Computed values

* hydrogen interstitial (H_i) in amorphous In-Si oxide with In:Si = 14:1, simulation cell of 152 atoms, sample ID 5: DD-PBE0 + transition-state theory with r2SCAN prefactors (remark: a learned potential made the glass; the activation energy is too high, to judge by measurements on In-Ga-Zn oxides) log10 of the defect diffusivity in cm²/s, charge +1, 100 °C -19.4, log10 of the defect diffusivity in cm²/s, charge +1, 200 °C -15.7, log10 of the defect diffusivity in cm²/s, charge +1, 300 °C -13.2, log10 of the defect diffusivity in cm²/s, charge +1, 400 °C -11.5
* substrate-free Hf0.5Zr0.5O2 film with a thickness of 3 cation layers, cut parallel to the (001) plane of the polar Pca21 crystal, polar c axis, alternating Hf/Zr planes, (1×2) surface cell, 1 O²⁻ added to the positive face and as many removed from the negative face per 53 Å²: one-shot HSE06 on r2SCAN+rVV10 orbitals and geometries (remark: this method missed its lab check; it may have no barrier to the lower form; only metastable; the k-mesh can miss a band edge) ionisation potential from the bulk valence band maximum at the positively polarised face 9.26 eV, E_vac − E_VBM(bulk) at the negative polar surface 8.50 eV
* zinc-blende Si0.5Ge0.5 (F-43m, No. 216), Co replacing Si, an ordered alloy, charge -1, spin 1, about Cs symmetry, nucleus: Si with 4 Ge at 2.41 to 2.42 Å, 3.9 Å from the atom with the most spin, mean of 2 alike: PBEsol on HSE06 geometries N↑ − N↓ in the atom's Voronoi cell 0.005 electrons
* polar orthorhombic (Pca21) Hf0.5Zr0.5O2 with La on 9.38% of the cation sites and V on 9.38% of the cation sites, zero stress, one Hf13Zr13La3V3O64 special quasirandom structure (SQS): r2SCAN+rVV10 (remark: the polar phase is strongly distorted) mean static dielectric constant at fixed strain 31.7, static k value along the long a-axis at fixed strain 22.8, ε_22(0), electronic plus ionic, at fixed strain 32.0, ε_33^S (static, polar axis c) 40.3
* dissociation of adsorbed SiCl2CH3 into adsorbed CH3 and SiCl2 on Ni/Si-terminated NiSi(010) (lattice parameters b < a < c): harmonic transition-state theory on r2SCAN+rVV10//rev-vdW-DF2 (remark: the same calculation in rev-vdW-DF2 missed its lab check on barriers) 200 °C forward rate constant, log10(k/s⁻¹) 1.6, 300 °C forward rate constant, log10(k/s⁻¹) 3.5, 400 °C forward rate constant, log10(k/s⁻¹) 4.9, log10 of the backward rate constant in site⁻¹ s⁻¹ at 300 °C and unit coverages -2.2
* anatase titanium(IV) oxide, Cr replacing Ti, M_tot = 2 μ_B at q = 0, M_tot = 3 μ_B at q = -1: DFT (r2SCAN) (remark: such energies were too low in their lab check) E_em^vert (e⁻ capture, initial q = 0) 0.12 eV, vertical excitation energy from the defect level to the CBM, initial charge state -1 1.93 eV
* Ge(100)-(2×1) with one OH and one H coadsorbed on each dimer in a non-alternating arrangement along the row, Cl atom (in ClH2Si; bonded to Si; accepting an H bond from O) of the adsorbed product of the step O-H* + SiH2Cl2 → O-SiH2Cl* + HCl, surface coverage 0.78 nm⁻²: r2SCAN ΔSCF on r2SCAN+rVV10 geometries (remark: its lab check passed, but had no case like this; the product may have lower forms) Cl 2p3/2 core ionization energy (relative to the vacuum level of the surface with no adsorbate, calibrated using one experimental peak) 204.59 eV
* 4H-carborundum, pair made of N replacing C and Ti replacing Si, polytype: 4H, defect charge: 0, total spin: 1/2, C site: hexagonal, Si site: quasi-cubic, approx. defect point group: Cs: hybrid DFT (HSE06) total carbon spin population 0.04 electrons, total nitrogen spin population 0.03 electrons, total silicon spin population 0.08 electrons, total titanium spin population 0.85 electrons
* unsupported (01-11) film of hexagonal (P-3m1) La2O3, 6 cation layers thick, indexed on a 3.9 × 3.9 × 6.1 Å cell, 2×1 supercell, 2 extra O per face bound as peroxide, per 55 Å² cell: r2SCAN+rVV10 (remark: the same calculation in HSE06 missed its lab check; the k-mesh can miss a band edge) ionization energy from the bulk VBM averaged over both surfaces 6.20 eV
* IrCp(CO)2 adsorbed on Ir(111) precovered with 3.7 NH per nm², in-plane cell area 1.61 nm²: RPBE//rev-vdW-DF2 (remark: the same calculation in rev-vdW-DF2 missed its lab check on clean surfaces; an adsorbate's ring lies on the surface, and has nearly left its metal; the layer has a lower arrangement that the search missed; the search may have missed a lower arrangement of the layer) binding energy to the surface (negative if bound) -0.63 eV, change in adsorption energy relative to the clean surface (positive = weaker binding) 0.74 eV
* zircon-type hafnium(IV) silicate, pair made of Al replacing Si and a Si-on-Hf antisite defect, charge -2, spin 1/2, about C1 symmetry, nucleus: Al with 4 O at 1.72 to 1.75 Å, part of the defect, 3.34 Å from the atom with the most spin: hybrid DFT (HSE06) (remark: the isotropic part lacks core polarization) a_iso(²⁷Al) 1.57 MHz, ²⁷Al anisotropic hyperfine constant b (A∥ = a + 2b) 0.66 MHz
* amorphous multicomponent oxide with In, Ga and Zn cations in a mole ratio of 5:1:6, In atom (with a share of the trapped electrons; neighbours O at 2.14, 2.20, 2.24 and 2.36 Å; H at 2.03 Å; nearest metal In at 2.89 Å; 1.85 Å from the defect) at an O vacancy with one H 2.6 Å away (charge -1; as H on metal; the missing O was bonded to 2 In and 2 Zn; the metals nearest to the vacant site are In at 1.6 Å, In at 1.9 Å, Zn at 2.6 Å, Zn at 2.7 Å and Zn at 2.9 Å): DFT (r2SCAN) (remark: a learned potential made the glass; it may ionize in a larger cell; metals trap two of the electrons, and in HSE06 such forms are almost never as stable as charge +1) sphere-projected s population difference for the same atom (defective minus defect-free) 0.06
* interstitial H in the coincidence interface of θ-CuAl2(001), terminated by Al, with WC-type TaN(0001), terminated by N, energetically preferred site, 1.08 nm² of interface per solute atom, 3:15 surface cells matched at 15°, mismatch strain of 0.1% and -3.7% taken up by TaN: DFT (r2SCAN) (remark: an idealized interface, with no sites tried inside the TaN) minimum H-Al distance from the solute 1.79 angstrom, minimum H-N distance from the solute 2.46 angstrom, Bader charge of the hydrogen solute -0.93 e, hydrogen solute atomic volume from Voronoi analysis 10.5 Å^3
* amorphous In-Ga-Zn oxide (In:Ga:Zn = 1:1:2), In atom (bonded to 5 O; 3.61 Å from the defect) at interstitial H (charge -1; as H on metal; nearest metals Ga at 1.7 Å, In at 1.9 Å, Zn at 2.8 Å, Zn at 2.9 Å and Zn at 3.2 Å): LAK on r2SCAN geometries (remark: such values missed their lab check, which had only other elements; a learned potential made the glass; usually not the lowest form at this charge) ¹¹⁵In quadrupolar coupling constant C_Q -227 MHz
* one chlorine atom introduced into the amorphous W2C structure, in one cell, at the highest saddle of the easiest endless path, with nearby atoms W 2.26, W 2.32, W 2.36, W 2.43, C 2.58 Å away: DFT (r2SCAN) (remark: a learned potential made the glass; no mode is imaginary here, as the unstable one also moves the host) Cl vibrational frequency (frozen host, lowest of three modes) 271 cm^-1, frequency of the second-lowest of the three chlorine vibrational modes with the host held fixed 356 cm^-1, vibrational frequency ν_max of Cl (highest of 3 modes, fixed host) 465 cm^-1
* vapor-phase oxidative addition (OA) step RhH(PF3)3 + CH4 → RhH2(CH3)(PF3)3: transition-state theory with Eckart tunneling on ωB97M-V//ωB97X-D3(BJ) (remark: this method missed its lab check on rates; may be far slower at low pressure) log10(k_∞/k_coll) at 100 °C -15.7, log10(k_∞/k_coll) at 200 °C -13.2, log10(k_∞/k_coll) at 300 °C -11.5, log10(k_∞/k_coll) at 400 °C -10.3